Compound  Space group  Theory  Result
PtRhV  No. 12  r²SCAN  electric field gradient (EFG) V$_{zz}$ at vanadium nuclei -2.16 ×10²¹ V/m²; asymmetry parameter of the electric field gradient at V 0.66; V quadrupolar coupling constant C$_{Q}$ (absolute value) 2.72 MHz; highest pure quadrupole resonance frequency of vanadium 0.556 MHz; electric field gradient (EFG) V$_{zz}$ at rhodium nuclei 2.18 ×10²¹ V/m²; asymmetry parameter of the electric field gradient at Rh 0.45
CsF$_{8}$H$_{2}$W  No. 2  r2SCAN+U  electric field gradient (EFG) V$_{zz}$ at hydrogen nuclei 3.59 ×10²¹ V/m²; asymmetry parameter of the electric field gradient at H 0.01; H quadrupolar coupling constant C$_{Q}$ (absolute value) 0.248 MHz; highest pure quadrupole resonance frequency of hydrogen 0.186 MHz
Ba$_{2}$SbSe$_{5}$Te  No. 36  r2SCAN+rVV10  electric field gradient (EFG) V$_{zz}$ at antimony nuclei -11.5 ×10²¹ V/m²; asymmetry parameter of the electric field gradient at Sb 0.23; Sb quadrupolar coupling constant C$_{Q}$ (absolute value) 151 MHz; highest pure quadrupole resonance frequency of antimony 44.8 MHz; electric field gradient (EFG) V$_{zz}$ at tellurium nuclei -72.1 ×10²¹ V/m²; asymmetry parameter of the electric field gradient at Te 0.00
Hf$_{2}$PPt  No. 11  r²SCAN  electric field gradient (EFG) V$_{zz}$ at phosphorus nuclei 2.45 ×10²¹ V/m²; asymmetry parameter of the electric field gradient at P 0.88
BaCu$_{2}$Ga$_{2}$  No. 15  r²SCAN  electric field gradient (EFG) V$_{zz}$ at barium nuclei -3.26 ×10²¹ V/m²; asymmetry parameter of the electric field gradient at Ba 0.93; Ba quadrupolar coupling constant C$_{Q}$ (absolute value) 18.6 MHz; highest pure quadrupole resonance frequency of barium 10.6 MHz; electric field gradient (EFG) V$_{zz}$ at copper nuclei 5.00 ×10²¹ V/m²; asymmetry parameter of the electric field gradient at Cu 0.86
AgMg$_{2}$Rh  No. 123  r²SCAN  electric field gradient (EFG) V$_{zz}$ at silver nuclei -4.59 ×10²¹ V/m²; asymmetry parameter of the electric field gradient at Ag 0.00
GeMnTi  No. 62  r²SCAN  electric field gradient (EFG) V$_{zz}$ at titanium nuclei -1.31 ×10²¹ V/m²; asymmetry parameter of the electric field gradient at Ti 0.20; Ti quadrupolar coupling constant C$_{Q}$ (absolute value) 7.80 MHz; highest pure quadrupole resonance frequency of titanium 1.66 MHz; electric field gradient (EFG) V$_{zz}$ at manganese nuclei 1.86 ×10²¹ V/m²; asymmetry parameter of the electric field gradient at Mn 0.61
CaLaAl  R-3m  r²SCAN  electric field gradient (EFG) V$_{zz}$ at calcium nuclei -1.83 ×10²¹ V/m²; asymmetry parameter of the electric field gradient at Ca 0.00; Ca quadrupolar coupling constant C$_{Q}$ (absolute value) 1.80 MHz; highest pure quadrupole resonance frequency of calcium 0.387 MHz; electric field gradient (EFG) V$_{zz}$ at lanthanum nuclei 2.20 ×10²¹ V/m²; asymmetry parameter of the electric field gradient at La 0.00
GaPd$_{9}$Sb$_{2}$  No. 123  r²SCAN  electric field gradient (EFG) V$_{zz}$ at gallium nuclei 0.00 ×10²¹ V/m²; electric field gradient (EFG) V$_{zz}$ at antimony nuclei 2.22 ×10²¹ V/m²; asymmetry parameter of the electric field gradient at Sb 0.00; Sb quadrupolar coupling constant C$_{Q}$ (absolute value) 29.2 MHz; highest pure quadrupole resonance frequency of antimony 8.75 MHz
Cs2BaCu2Cl6  C2/m  r2SCAN+rVV10  electric field gradient (EFG) V$_{zz}$ at cesium nuclei 1.87 ×10²¹ V/m²; asymmetry parameter of the electric field gradient at Cs 0.21; Cs quadrupolar coupling constant C$_{Q}$ (absolute value) 0.155 MHz; highest pure quadrupole resonance frequency of cesium 0.033 MHz; electric field gradient (EFG) V$_{zz}$ at barium nuclei -7.05 ×10²¹ V/m²; asymmetry parameter of the electric field gradient at Ba 0.02
Mo$_{4}$O$_{12}$Sr  No. 229  r2SCAN+U  electric field gradient (EFG) V$_{zz}$ at strontium nuclei 0.00 ×10²¹ V/m²; electric field gradient (EFG) V$_{zz}$ at molybdenum nuclei -2.32 ×10²¹ V/m²; asymmetry parameter of the electric field gradient at Mo 0.00; Mo quadrupolar coupling constant C$_{Q}$ (absolute value) 1.23 MHz; highest pure quadrupole resonance frequency of molybdenum 0.370 MHz; electric field gradient (EFG) V$_{zz}$ at oxygen nuclei 2.78 ×10²¹ V/m²
Ti2TcGa  P4/mmm  r²SCAN  electric field gradient (EFG) V$_{zz}$ at titanium nuclei -1.27 ×10²¹ V/m²; asymmetry parameter of the electric field gradient at Ti 0.00; Ti quadrupolar coupling constant C$_{Q}$ (absolute value) 7.61 MHz; highest pure quadrupole resonance frequency of titanium 1.63 MHz; electric field gradient (EFG) V$_{zz}$ at technetium nuclei 6.50 ×10²¹ V/m²; asymmetry parameter of the electric field gradient at Tc 0.00